Computed values

Compound  Space group  System  Theory  Remark  Result
Fe2Pt2Pd5  C2/m  -  HSE06  -  magnetic moment 1.02 μB per atom
TaNb2  I4/mmm  (001) surface plane, thickness t = 14.8 Å  MS-PBEl  -  electronic DOS in a window of about ±0.2 eV centered on the Fermi energy 1.084 states/eV per atom
Sr2Rh3AgSb4  P-4m2  Ru atom occupying a Rh lattice site (RuRh) (4-fold site), doped with 16.7% ruthenium  LDA+SOC  doubtful  total spin magnetic moment of the cell 0.006 μ_B
Na2PbMnBr6  R3  neutral Na vacancy (VNa) (site 1 of 2), 30-atom host supercell, chemical potentials taken from the elemental phases  PBEsol  -  ΔE_f 3.05 eV